Relaxed structures from a DFT study of the reaction O-H* + MnCp2 → O-Mn(C5H5)* + CpH (first ligand exchange) on hydroxylated α-Al2O3(0001), with 15.3 bridging OH per nm²

They can include metastable forms and reference structures, such as a clean host or a free molecule. Learned potentials proposed many of the starting structures, and made any amorphous part.

A molecule (C10H10Mn, net moment 5 μB), relaxed in r2SCAN+rVV10:
21
C10H10Mn
Mn -0.191 -0.222 -0.25
C -2.288 -0.283 0.732
C -1.635 -1.522 0.981
C -0.55 -1.272 1.862
C -0.533 0.113 2.153
C -1.603 0.724 1.459
H -3.168 -0.141 0.121
H -1.939 -2.487 0.602
H 0.138 -2.011 2.245
H 0.185 0.618 2.782
H -1.854 1.774 1.474
C 2.1 -0.329 -0.923
C 1.234 -0.569 -2.022
C 0.514 0.632 -2.28
C 0.94 1.604 -1.338
C 1.915 1.009 -0.504
H 2.78 -1.044 -0.486
H 1.165 -1.485 -2.591
H -0.203 0.783 -3.072
H 0.578 2.619 -1.27
H 2.417 1.488 0.324

A slab (Al49C10H31MnO84, net moment 1 μB), relaxed in r2SCAN+rVV10 with the first 35 atoms held:
175
Lattice="12.5758 0 0 -6.2879 10.891 0 0 0 25" pbc="T T F"
Al 0.001 0 6
Al 8.085 1.556 6
Al 3.594 3.112 6
Al -0.897 4.668 6
Al 7.187 6.224 6
Al 2.696 7.78 6
Al -1.796 9.335 6
O 11.002 0.59 6.137
O 1.299 1.069 6.137
O 3.871 1.453 6.137
O 6.511 2.146 6.137
O 9.383 2.625 6.137
O -0.621 3.009 6.137
O 2.019 3.702 6.137
O 4.892 4.181 6.137
O 7.464 4.565 6.137
O -2.472 5.258 6.137
O 0.401 5.737 6.137
O 2.972 6.121 6.137
O 5.612 6.814 6.137
O -4.091 7.293 6.137
O -1.519 7.677 6.137
O 1.121 8.369 6.137
O 3.994 8.848 6.137
O 6.565 9.233 6.137
O -3.37 9.925 6.137
O -0.498 10.404 6.137
O 2.074 10.789 6.137
Al 5.391 1.038 7.002
Al 0.899 2.594 7.002
Al 8.984 4.149 7.002
Al 4.492 5.705 7.002
Al 0.001 7.261 7.002
Al -4.491 8.817 7.002
Al 3.594 10.373 7.002
Al 2.696 0.519 7.281
Al 10.78 2.075 7.28
Al 6.289 3.631 7.281
Al 1.797 5.187 7.281
Al -2.694 6.743 7.28
Al 5.39 8.298 7.281
Al 0.899 9.854 7.281
O 4.276 0.065 8.28
O 6.789 0.559 8.278
O 9.598 0.933 8.279
O -0.216 1.621 8.28
O 2.297 2.115 8.278
O 5.107 2.489 8.278
O 7.868 3.177 8.281
O 10.382 3.671 8.277
O 0.615 4.044 8.278
O 3.377 4.733 8.281
O 5.891 5.227 8.278
O 8.699 5.6 8.278
O -1.115 6.289 8.28
O 1.399 6.783 8.278
O 4.208 7.156 8.279
O 6.97 7.845 8.28
O -3.092 8.339 8.277
O -0.283 8.712 8.279
O 2.478 9.4 8.282
O 4.992 9.894 8.278
O -4.775 10.268 8.278
Al 3.595 3.11 9.149
Al -0.897 4.666 9.148
Al 7.187 6.223 9.15
Al 0.001 -0.001 9.15
Al 8.086 1.554 9.151
Al 2.696 7.777 9.153
Al -1.795 9.334 9.151
Al 5.388 1.038 9.612
Al 0.897 2.594 9.61
Al 8.979 4.15 9.61
Al 4.488 5.706 9.612
Al -0.002 7.262 9.611
Al -4.493 8.819 9.611
Al 3.591 10.373 9.612
O 8.361 0.121 10.466
O 11.185 0.478 10.468
O 1.112 0.964 10.465
O 3.868 1.677 10.461
O 6.696 2.034 10.468
O 9.197 2.521 10.467
O -0.623 3.232 10.461
O 2.201 3.591 10.47
O 4.707 4.074 10.464
O 7.463 4.789 10.465
O -2.292 5.143 10.467
O 0.215 5.631 10.461
O 2.97 6.344 10.465
O 5.796 6.701 10.467
O 8.298 7.189 10.464
O -1.522 7.902 10.461
O 1.303 8.256 10.473
O 3.807 8.744 10.467
O 6.563 9.456 10.463
O -3.187 9.814 10.467
O -0.683 10.3 10.467
Al 2.697 0.518 11.389
Al 10.778 2.074 11.384
Al 6.291 3.629 11.389
Al 1.795 5.185 11.393
Al -2.696 6.742 11.384
Al 5.392 8.298 11.388
Al 0.9 9.853 11.391
Al 12.556 0.019 11.721
Al 8.063 1.576 11.723
Al 3.575 3.129 11.717
Al -0.918 4.687 11.714
Al 7.163 6.243 11.72
Al 2.675 7.799 11.726
Al -1.819 9.356 11.721
O 6.94 0.443 12.612
O 9.606 1.105 12.572
O -0.413 1.551 12.618
O 2.443 2.004 12.601
H 0.34 2.167 12.601
O 5.114 2.653 12.565
O 7.662 3.097 12.63
O -2.034 3.556 12.622
O 0.616 4.225 12.577
O 3.183 4.656 12.62
O 6.038 5.111 12.608
H 3.939 5.268 12.636
O 8.702 5.773 12.58
O -1.319 6.218 12.598
O 1.557 6.666 12.619
H -0.574 6.842 12.608
O 4.218 7.324 12.568
O 6.765 7.765 12.626
O -2.944 8.224 12.611
H 7.518 8.38 12.647
O -0.28 8.879 12.574
O 2.273 9.321 12.63
O 5.144 9.782 12.612
O -4.768 10.437 12.568
O -2.221 10.877 12.626
H 4.816 0.605 12.653
H 8.412 3.714 12.661
H 3.026 9.936 12.654
H 7.333 0.161 13.441
H -1.603 3.256 13.427
H 6.427 4.828 13.439
H 1.957 6.356 13.437
H -2.55 7.949 13.443
H 5.539 9.495 13.438
H 9.76 1.386 13.474
H 2.796 1.734 13.453
H 5.284 2.886 13.477
H 0.707 4.487 13.499
H 8.831 6.096 13.473
H 4.386 7.577 13.476
H -0.132 9.16 13.477
H -4.586 10.671 13.478
H 2.505 3.9 14.623
H 0.134 6.793 14.734
H 0.47 2.158 14.757
H -1.903 5.102 14.772
C 2.031 3.549 15.532
C 0.964 2.619 15.603
C -1.373 5.445 15.649
C -0.279 6.342 15.624
Mn 0.369 4.491 16.522
C 2.347 3.959 16.858
C 0.609 2.446 16.964
C -1.6 5.053 16.993
C 0.184 6.518 16.957
H 3.127 4.652 17.137
H -0.18 1.809 17.336
H -2.363 4.369 17.333
H 1 7.153 17.266
C 1.467 3.272 17.754
C -0.64 5.721 17.816
H 1.468 3.342 18.832
H -0.568 5.658 18.891

A slab (Al49C10H31MnO84, net moment 1 μB), relaxed in r2SCAN+rVV10 with the first 35 atoms held:
175
Lattice="12.5758 0 0 -6.2879 10.891 0 0 0 25" pbc="T T F"
Al 0.001 0 6
Al 8.085 1.556 6
Al 3.594 3.112 6
Al -0.897 4.668 6
Al 7.187 6.224 6
Al 2.696 7.78 6
Al -1.796 9.335 6
O 11.002 0.59 6.137
O 1.299 1.069 6.137
O 3.871 1.453 6.137
O 6.511 2.146 6.137
O 9.383 2.625 6.137
O -0.621 3.009 6.137
O 2.019 3.702 6.137
O 4.892 4.181 6.137
O 7.464 4.565 6.137
O -2.472 5.258 6.137
O 0.401 5.737 6.137
O 2.972 6.121 6.137
O 5.612 6.814 6.137
O -4.091 7.293 6.137
O -1.519 7.677 6.137
O 1.121 8.369 6.137
O 3.994 8.848 6.137
O 6.565 9.233 6.137
O -3.37 9.925 6.137
O -0.498 10.404 6.137
O 2.074 10.789 6.137
Al 5.391 1.038 7.002
Al 0.899 2.594 7.002
Al 8.984 4.149 7.002
Al 4.492 5.705 7.002
Al 0.001 7.261 7.002
Al -4.491 8.817 7.002
Al 3.594 10.373 7.002
Al 2.695 0.52 7.281
Al 10.781 2.075 7.281
Al 6.287 3.632 7.281
Al 1.798 5.186 7.281
Al -2.695 6.742 7.28
Al 5.39 8.298 7.281
Al 0.899 9.854 7.28
O 4.276 0.064 8.279
O 6.788 0.559 8.281
O 9.595 0.932 8.281
O -0.215 1.62 8.282
O 2.3 2.113 8.279
O 5.105 2.487 8.279
O 7.868 3.178 8.28
O 10.384 3.67 8.276
O 0.617 4.043 8.277
O 3.376 4.734 8.28
O 5.89 5.229 8.277
O 8.701 5.601 8.278
O -1.113 6.287 8.28
O 1.399 6.784 8.277
O 4.208 7.159 8.277
O 6.971 7.845 8.281
O -3.093 8.337 8.276
O -0.284 8.713 8.279
O 2.477 9.403 8.283
O 4.991 9.895 8.279
O -4.775 10.268 8.279
Al 8.083 1.558 9.147
Al -0.893 4.663 9.148
Al -1.798 9.333 9.145
Al 3.594 3.114 9.157
Al 7.187 6.222 9.155
Al 2.698 7.779 9.15
Al -6.287 10.889 9.152
Al 5.388 1.041 9.609
Al 0.903 2.591 9.613
Al 8.981 4.152 9.608
Al 4.49 5.708 9.613
Al 0 7.257 9.608
Al -4.498 8.815 9.611
Al 3.589 10.376 9.613
O 8.352 0.126 10.474
O 11.185 0.479 10.47
O 1.116 0.962 10.47
O 3.874 1.662 10.47
O 6.692 2.04 10.472
O 9.205 2.519 10.458
O -0.615 3.229 10.465
O 2.207 3.577 10.471
O 4.707 4.073 10.456
O 7.465 4.797 10.457
O -2.283 5.138 10.464
O 0.221 5.627 10.463
O 2.971 6.352 10.459
O 5.795 6.709 10.469
O 8.3 7.187 10.467
O -1.524 7.891 10.459
O 1.3 8.262 10.466
O 3.802 8.75 10.469
O 6.562 9.458 10.464
O -3.19 9.806 10.466
O -0.692 10.299 10.471
Al 2.699 0.512 11.39
Al 10.786 2.073 11.388
Al 6.291 3.661 11.394
Al 1.813 5.179 11.389
Al -2.697 6.722 11.384
Al 5.388 8.301 11.393
Al 0.887 9.855 11.378
Al 12.557 0.022 11.724
Al 8.075 1.597 11.709
Al 3.604 3.113 11.734
Al -0.906 4.679 11.715
Al 7.168 6.254 11.735
Al 2.667 7.805 11.72
Al -1.836 9.316 11.711
O 6.883 0.503 12.619
O 9.595 1.1 12.572
O -0.421 1.542 12.63
O 2.483 1.985 12.629
O 5.143 2.782 12.63
O 7.68 3.114 12.605
O -2.035 3.555 12.609
H 8.424 3.737 12.643
O 0.627 4.218 12.589
O 3.185 4.655 12.585
O 6.024 5.144 12.584
H 3.946 5.259 12.612
O 8.712 5.755 12.563
O -1.306 6.208 12.613
O 1.55 6.669 12.603
H -0.554 6.825 12.588
O 4.204 7.347 12.579
O 6.765 7.778 12.63
O -2.952 8.196 12.606
O -0.28 8.892 12.561
O 2.254 9.346 12.619
O 5.14 9.787 12.612
H 3.009 9.96 12.643
O -4.765 10.435 12.571
O -2.232 10.823 12.645
H 4.89 0.415 12.653
H 0.326 2.163 12.664
H 7.514 8.397 12.651
H 5.571 1.968 12.905
H -1.638 3.273 13.437
H 6.264 4.77 13.434
H -2.577 7.932 13.449
H 5.533 9.502 13.441
H 7.252 0.214 13.459
H 9.754 1.377 13.475
H 2.897 1.71 13.451
H 0.755 4.554 13.479
H 8.87 5.991 13.476
H 1.901 6.406 13.463
H 4.346 7.62 13.485
H -0.127 9.061 13.49
H -4.604 10.704 13.476
H -0.31 6.603 14.697
H 1.706 8.38 14.659
H 2.345 3.819 14.766
H 4.253 5.641 14.805
C 1.258 7.946 15.545
C 0.194 7.01 15.563
C 2.701 4.312 15.659
C 3.725 5.286 15.678
Mn 1.941 6.156 16.524
C -0.067 6.66 16.912
C 1.664 8.183 16.889
C 2.239 4.128 16.987
C 3.913 5.716 17.019
H -0.815 5.957 17.247
H 2.443 8.861 17.206
H 1.455 3.453 17.296
H 4.636 6.442 17.359
C 0.839 7.385 17.744
C 2.991 4.993 17.842
H 0.876 7.358 18.823
H 2.9 5.066 18.916

A slab (Al49C10H31MnO84, net moment 1 μB), relaxed in r2SCAN+rVV10 with the first 35 atoms held:
175
Lattice="12.5758 0 0 -6.2879 10.891 0 0 0 25" pbc="T T F"
Al 0.001 0 6
Al 8.085 1.556 6
Al 3.594 3.112 6
Al -0.897 4.668 6
Al 7.187 6.224 6
Al 2.696 7.78 6
Al -1.796 9.335 6
O 11.002 0.59 6.137
O 1.299 1.069 6.137
O 3.871 1.453 6.137
O 6.511 2.146 6.137
O 9.383 2.625 6.137
O -0.621 3.009 6.137
O 2.019 3.702 6.137
O 4.892 4.181 6.137
O 7.464 4.565 6.137
O -2.472 5.258 6.137
O 0.401 5.737 6.137
O 2.972 6.121 6.137
O 5.612 6.814 6.137
O -4.091 7.293 6.137
O -1.519 7.677 6.137
O 1.121 8.369 6.137
O 3.994 8.848 6.137
O 6.565 9.233 6.137
O -3.37 9.925 6.137
O -0.498 10.404 6.137
O 2.074 10.789 6.137
Al 5.391 1.038 7.002
Al 0.899 2.594 7.002
Al 8.984 4.149 7.002
Al 4.492 5.705 7.002
Al 0.001 7.261 7.002
Al -4.491 8.817 7.002
Al 3.594 10.373 7.002
Al 2.695 0.519 7.281
Al 10.78 2.075 7.281
Al 6.289 3.631 7.281
Al 1.797 5.187 7.28
Al -2.694 6.743 7.281
Al 5.39 8.299 7.281
Al 0.899 9.854 7.281
O 4.275 0.066 8.281
O 6.789 0.559 8.278
O 9.598 0.932 8.278
O -0.216 1.622 8.281
O 2.297 2.115 8.278
O 5.106 2.488 8.279
O 7.868 3.177 8.28
O 10.382 3.671 8.278
O 0.615 4.045 8.279
O 3.377 4.733 8.28
O 5.89 5.227 8.278
O 8.699 5.601 8.278
O -1.114 6.29 8.28
O 1.399 6.783 8.277
O 4.208 7.156 8.278
O 6.97 7.845 8.28
O -3.092 8.339 8.278
O -0.284 8.712 8.279
O 2.479 9.4 8.28
O 4.992 9.894 8.278
O -4.775 10.268 8.279
Al 3.595 3.11 9.15
Al -0.897 4.667 9.15
Al 8.086 1.554 9.152
Al 7.188 6.222 9.15
Al 2.696 7.777 9.15
Al -1.795 9.334 9.15
Al -6.287 10.89 9.151
Al 5.388 1.038 9.611
Al 0.895 2.594 9.611
Al 8.981 4.149 9.612
Al 4.489 5.706 9.611
Al -0.002 7.262 9.611
Al -4.495 8.818 9.611
Al 3.591 10.373 9.612
O 8.36 0.12 10.465
O 11.185 0.478 10.467
O 1.113 0.965 10.466
O 3.868 1.676 10.463
O 6.694 2.033 10.468
O 9.196 2.518 10.464
O -0.622 3.233 10.464
O 2.201 3.589 10.47
O 4.706 4.075 10.464
O 7.462 4.789 10.463
O -2.289 5.148 10.466
O 0.213 5.632 10.465
O 2.97 6.344 10.46
O 5.795 6.702 10.468
O 8.298 7.189 10.466
O -1.52 7.901 10.465
O 1.303 8.258 10.468
O 3.807 8.743 10.466
O 6.563 9.456 10.464
O -3.187 9.813 10.468
O -0.684 10.3 10.467
Al 2.695 0.518 11.387
Al 10.779 2.074 11.39
Al 6.291 3.629 11.386
Al 1.796 5.186 11.386
Al -2.696 6.741 11.385
Al 5.39 8.297 11.39
Al 0.9 9.853 11.387
Al 12.553 0.02 11.722
Al 8.064 1.576 11.724
Al 3.573 3.13 11.719
Al -0.918 4.684 11.719
Al 7.162 6.244 11.721
Al 2.674 7.8 11.72
Al -1.819 9.356 11.721
O 6.94 0.442 12.613
H 4.821 0.603 12.648
O 9.605 1.101 12.57
O -0.419 1.545 12.623
O 2.447 2.002 12.613
H 0.332 2.163 12.63
O 5.113 2.653 12.566
O 7.661 3.098 12.626
O 10.517 3.56 12.589
H 8.416 3.711 12.649
O 0.62 4.222 12.578
O 3.18 4.656 12.619
O 6.038 5.111 12.608
H 3.935 5.271 12.631
O 8.703 5.772 12.573
O -1.32 6.21 12.626
O 1.549 6.667 12.602
H -0.565 6.823 12.649
O 4.213 7.322 12.567
O 6.763 7.765 12.628
O -2.943 8.223 12.61
H 7.514 8.381 12.649
O -0.28 8.881 12.576
O 2.271 9.319 12.629
O 5.139 9.78 12.608
O -4.768 10.435 12.568
O -2.219 10.877 12.629
H 3.025 9.933 12.652
H 7.347 0.159 13.436
H 2.846 1.713 13.437
H 6.43 4.829 13.438
H 1.949 6.384 13.427
H -2.542 7.941 13.436
H 5.522 9.496 13.442
H 9.779 1.346 13.479
H 5.288 2.907 13.472
H -1.747 3.307 13.462
H 0.758 4.495 13.488
H 8.845 6.051 13.477
H 4.372 7.56 13.48
H -0.128 9.182 13.472
H -4.602 10.693 13.474
H -1.446 5.191 14.72
H -0.055 2.843 14.824
H 2.663 4.928 14.841
H 1.103 7.151 15.163
C -1.214 4.618 15.609
C -0.464 3.392 15.662
C 2.313 5.35 15.777
C 1.491 6.515 15.947
Mn 0.504 4.885 16.719
C -1.6 4.936 16.945
C -0.402 2.985 17.028
C 2.622 4.854 17.073
H 3.187 3.958 17.285
H -2.147 5.815 17.255
H 0.114 2.115 17.407
C 1.305 6.71 17.352
C -1.1 3.934 17.81
H 0.73 7.498 17.814
C 2.006 5.684 18.036
H -1.191 3.923 18.886
H 2.03 5.536 19.105

A slab (Al49C10H31MnO84, net moment 1 μB), relaxed in r2SCAN+rVV10 with the first 35 atoms held:
175
Lattice="12.5758 0 0 -6.2879 10.891 0 0 0 25" pbc="T T F"
Al 0.001 0 6
Al 8.085 1.556 6
Al 3.594 3.112 6
Al -0.897 4.668 6
Al 7.187 6.224 6
Al 2.696 7.78 6
Al -1.796 9.335 6
O 11.002 0.59 6.137
O 1.299 1.069 6.137
O 3.871 1.453 6.137
O 6.511 2.146 6.137
O 9.383 2.625 6.137
O -0.621 3.009 6.137
O 2.019 3.702 6.137
O 4.892 4.181 6.137
O 7.464 4.565 6.137
O -2.472 5.258 6.137
O 0.401 5.737 6.137
O 2.972 6.121 6.137
O 5.612 6.814 6.137
O -4.091 7.293 6.137
O -1.519 7.677 6.137
O 1.121 8.369 6.137
O 3.994 8.848 6.137
O 6.565 9.233 6.137
O -3.37 9.925 6.137
O -0.498 10.404 6.137
O 2.074 10.788 6.137
Al 5.39 1.038 7.002
Al 0.899 2.594 7.002
Al 8.984 4.149 7.002
Al 4.492 5.705 7.002
Al 0.001 7.261 7.002
Al -4.49 8.817 7.002
Al 3.594 10.373 7.002
Al 2.695 0.519 7.281
Al 10.78 2.075 7.281
Al 6.289 3.631 7.281
Al 1.797 5.187 7.281
Al -2.694 6.743 7.281
Al 5.39 8.299 7.281
Al 0.899 9.854 7.281
O 4.275 0.065 8.281
O 6.789 0.559 8.279
O 9.598 0.933 8.28
O -0.216 1.621 8.282
O 2.297 2.115 8.277
O 5.106 2.488 8.278
O 7.868 3.177 8.281
O 10.382 3.67 8.278
O 0.614 4.045 8.278
O 3.376 4.733 8.28
O 5.891 5.228 8.278
O 8.699 5.6 8.279
O -1.115 6.289 8.28
O 1.399 6.783 8.278
O 4.209 7.157 8.278
O 6.97 7.845 8.282
O -3.093 8.338 8.278
O -0.284 8.712 8.279
O 2.479 9.401 8.281
O 4.992 9.895 8.279
O -4.775 10.268 8.279
Al 3.594 3.11 9.148
Al -0.897 4.667 9.15
Al 2.697 7.779 9.149
Al 8.086 1.554 9.152
Al 7.188 6.222 9.152
Al -1.795 9.334 9.151
Al -6.287 10.889 9.152
Al 5.388 1.037 9.612
Al 0.895 2.593 9.611
Al 8.98 4.15 9.612
Al 4.49 5.705 9.61
Al -0.002 7.263 9.61
Al -4.495 8.818 9.612
Al 3.591 10.374 9.613
O 8.36 0.121 10.466
O 11.186 0.479 10.471
O 1.112 0.965 10.467
O 3.868 1.676 10.462
O 6.694 2.034 10.468
O 9.197 2.52 10.467
O -0.621 3.233 10.467
O 2.199 3.587 10.468
O 4.708 4.073 10.46
O 7.462 4.789 10.465
O -2.289 5.145 10.467
O 0.214 5.632 10.463
O 2.971 6.347 10.459
O 5.794 6.701 10.472
O 8.297 7.188 10.466
O -1.522 7.9 10.463
O 1.304 8.259 10.468
O 3.808 8.745 10.466
O 6.563 9.457 10.465
O -3.187 9.813 10.467
O -0.685 10.298 10.466
Al 2.695 0.518 11.387
Al 10.78 2.075 11.39
Al 6.289 3.629 11.389
Al 1.797 5.186 11.388
Al -2.697 6.741 11.385
Al 5.392 8.298 11.39
Al 0.898 9.853 11.391
Al 12.554 0.023 11.725
Al 8.063 1.576 11.724
Al 3.574 3.129 11.715
Al -0.918 4.687 11.718
Al 7.164 6.243 11.725
Al 2.675 7.796 11.715
Al -1.82 9.356 11.721
O 6.934 0.444 12.606
H 4.824 0.599 12.649
O 9.604 1.1 12.57
O -0.423 1.543 12.631
O 2.454 2.002 12.619
O 5.111 2.66 12.57
O 7.663 3.097 12.628
O -2.043 3.559 12.612
O 0.617 4.225 12.59
O 3.178 4.66 12.593
O 6.042 5.111 12.616
H 3.925 5.281 12.606
O 8.707 5.768 12.57
O -1.314 6.217 12.618
O 1.552 6.667 12.601
H -0.568 6.842 12.6
O 4.213 7.328 12.576
O 6.766 7.766 12.629
O -2.945 8.224 12.608
H 7.52 8.379 12.649
O -0.281 8.88 12.572
O 2.277 9.32 12.625
O 5.144 9.779 12.615
H 3.027 9.94 12.646
O -4.768 10.438 12.569
O -2.219 10.878 12.626
H 0.329 2.159 12.664
H 8.417 3.711 12.651
H 2.872 1.697 13.429
H -1.643 3.273 13.437
H 6.443 4.815 13.437
H -2.56 7.952 13.444
H 5.549 9.492 13.437
H 7.298 0.174 13.452
H 9.769 1.358 13.476
H 5.263 2.922 13.479
H 0.746 4.563 13.478
H 8.868 6.032 13.475
H 1.902 6.404 13.46
H 4.341 7.628 13.476
H -0.145 9.129 13.487
H -4.599 10.695 13.475
H 4.304 5.635 14.743
H -0.25 6.561 14.724
H 1.713 8.387 14.657
H 2.379 3.819 14.774
C 3.804 5.279 15.632
C 0.262 6.97 15.585
C 1.292 7.942 15.551
C 2.77 4.312 15.652
Mn 2.032 6.152 16.52
C 0.036 6.607 16.939
C 1.713 8.189 16.885
C 2.345 4.142 16.996
C 4.032 5.718 16.962
H 2.486 8.88 17.186
H 1.575 3.467 17.337
H -0.694 5.891 17.289
H 4.76 6.454 17.271
C 3.13 5.012 17.82
C 0.934 7.364 17.756
H 0.993 7.339 18.834
H 3.072 5.098 18.894

A slab (Al49H21O84), relaxed in r2SCAN+rVV10 with the first 35 atoms held:
154
Lattice="12.5758 0 0 -6.2879 10.891 0 0 0 25" pbc="T T F"
Al 0.001 0 6
Al 8.085 1.556 6
Al 3.594 3.112 6
Al -0.897 4.668 6
Al 7.187 6.224 6
Al 2.696 7.78 6
Al -1.796 9.335 6
O 11.002 0.59 6.137
O 1.299 1.069 6.137
O 3.871 1.453 6.137
O 6.511 2.146 6.137
O 9.383 2.625 6.137
O -0.621 3.009 6.137
O 2.019 3.702 6.137
O 4.892 4.181 6.137
O 7.464 4.565 6.137
O -2.472 5.258 6.137
O 0.401 5.737 6.137
O 2.972 6.121 6.137
O 5.612 6.814 6.137
O -4.091 7.293 6.137
O -1.519 7.677 6.137
O 1.121 8.369 6.137
O 3.994 8.848 6.137
O 6.565 9.233 6.137
O -3.37 9.925 6.137
O -0.498 10.404 6.137
O 2.074 10.788 6.137
Al 5.39 1.038 7.002
Al 0.899 2.594 7.002
Al 8.984 4.149 7.002
Al 4.492 5.705 7.002
Al 0.001 7.261 7.002
Al -4.49 8.817 7.002
Al 3.594 10.373 7.002
Al 2.695 0.518 7.281
Al 10.78 2.073 7.281
Al 6.289 3.631 7.28
Al 1.798 5.188 7.28
Al -2.695 6.743 7.28
Al 5.39 8.299 7.283
Al 0.9 9.854 7.28
O 4.276 0.067 8.281
O 6.789 0.561 8.278
O 9.599 0.934 8.278
O -0.215 1.622 8.284
O 2.297 2.115 8.281
O 5.106 2.491 8.28
O 7.869 3.177 8.28
O 10.383 3.67 8.278
O 0.615 4.044 8.281
O 3.375 4.73 8.28
O 5.888 5.224 8.279
O 8.699 5.6 8.276
O -1.113 6.289 8.28
O 1.399 6.781 8.278
O 4.206 7.153 8.28
O 6.97 7.845 8.278
O -3.091 8.34 8.275
O -0.282 8.713 8.278
O 2.478 9.401 8.278
O 4.992 9.895 8.278
O -4.775 10.269 8.28
Al 3.593 3.111 9.144
Al -0.897 4.667 9.144
Al 7.186 6.223 9.147
Al -1.794 9.335 9.149
Al 8.089 1.554 9.152
Al 2.695 7.779 9.155
Al 6.288 10.887 9.159
Al 5.393 1.039 9.611
Al 0.893 2.59 9.613
Al 8.978 4.149 9.609
Al 4.489 5.709 9.614
Al 0.002 7.264 9.609
Al -4.496 8.821 9.612
Al 3.592 10.37 9.614
O 8.36 0.124 10.46
O 11.186 0.479 10.47
O 1.112 0.966 10.473
O 3.869 1.677 10.462
O 6.693 2.04 10.469
O 9.197 2.522 10.466
O -0.619 3.234 10.472
O 2.192 3.587 10.484
O 4.693 4.08 10.477
O 7.463 4.791 10.461
O -2.289 5.148 10.461
O 0.213 5.634 10.469
O 2.965 6.322 10.467
O 5.8 6.702 10.464
O 8.308 7.188 10.454
O -1.517 7.902 10.461
O 1.31 8.249 10.466
O 3.806 8.738 10.457
O 6.563 9.458 10.465
O -3.183 9.814 10.466
O -0.679 10.3 10.465
Al 2.692 0.514 11.383
Al 10.777 2.068 11.391
Al 6.292 3.644 11.393
Al 1.787 5.188 11.386
Al -2.69 6.747 11.381
Al 5.388 8.293 11.413
Al 0.913 9.846 11.384
Al 12.549 0.008 11.738
Al 8.057 1.581 11.724
Al 3.59 3.119 11.704
Al -0.937 4.683 11.705
Al 7.185 6.257 11.712
Al 2.704 7.79 11.728
Al -1.81 9.358 11.718
O 6.94 0.44 12.611
H 4.838 0.594 12.642
O 9.598 1.105 12.568
O -0.429 1.536 12.637
O 2.469 1.998 12.634
O 5.124 2.659 12.568
O 7.656 3.107 12.628
O -2.053 3.555 12.607
O 0.582 4.258 12.643
O 6.034 5.146 12.591
O 8.717 5.768 12.561
O -1.317 6.212 12.622
O 1.567 6.666 12.624
H -0.576 6.842 12.631
O 4.229 7.372 12.607
O 6.791 7.774 12.609
O -2.937 8.228 12.603
H 7.535 8.397 12.63
O -0.273 8.875 12.566
O 2.276 9.317 12.612
O 5.117 9.776 12.589
H 3.041 9.917 12.65
O -4.762 10.439 12.566
O -2.211 10.88 12.626
H 0.326 2.142 12.687
H 8.411 3.72 12.656
O 3.159 4.621 12.653
H 4.448 6.433 12.699
H 7.35 0.151 13.431
H 2.911 1.64 13.41
H -1.647 3.273 13.43
H 2.672 4.303 13.417
H 0.541 4.785 13.445
H -2.553 7.947 13.436
H 5.357 9.414 13.445
H 9.77 1.352 13.476
H 5.309 2.915 13.471
H 6.367 4.904 13.457
H 8.871 6.037 13.466
H 2.009 6.489 13.459
H -0.104 9.146 13.468
H -4.605 10.662 13.482
